Simulation summary

Formula & Symmetry & Case & Theory & Remark & Result \\
\hline
YScZr6Cu4 & Pmm2 & - & SG4 & - & near-Fermi-level density of states (DOS, window half-width ≈ 0.4 eV) 0.930 states/eV per atom \\
CuCdAlS3 & Cm & - & GGA-PBEsol & - & average electron effective mass 0.16 m_e \\
Co3Pt4Cu5 & P3m1 & -0.75% uniaxial strain along [11-20] & EAM (force field) & - & E(ε) − E(0) 0.286 meV per atom; σ_uniaxial (tensile > 0) -0.976 GPa \\
TaB3 & R-3m & - & AM05 & doubtful: it includes the strain energy of another functional's geometry & ΔH_f -0.53 eV atom⁻¹ \\
HfV3Cd2C2 & P3m1 & - & PBEsol+DMFT & - & computed electronic band gap 0.00 eV \\
Mg2Cd2ZnS5 & Cm & - & MACE-MPA-0 (machine-learned potential) & without LO-TO splitting & highest Γ-point phonon frequency 337 1/cm \\
ZrTeHI & R3m & - & HSE06+D3(BJ) & - & V/N 21.1 Å³/atom \\
La2FeIr4Ga3 & P-4m2 & - & mBEEF & not the ground state & near-Fermi-level density of states (DOS, window half-width ≈ 0.2 eV) 0.640 states/eV per atom; spin polarisation near the Fermi level -33.79 %; maximum spin magnetic moment on a single atom 3.063 μ_B \\
Al3S4 & C2/m & - & HSE & - & near-Fermi-level density of states (DOS, window half-width ≈ 0.2 eV) 0.126 states/eV per atom \\
Hf2IrGa3 & R-3m & - & HSE & - & near-Fermi-level density of states (DOS, window half-width ≈ 0.2 eV) 0.361 states/eV per atom \\
TiNb3CN3 & P3m1 & -3.6% uniaxial strain along [11-20], other dimensions held & r²SCAN & - & computed electronic band gap 0.00 eV \\
IrCo2PtAl4 & R-3m & - & PBEsol+SOC & - & magnetization M 0.18 μB per atom \\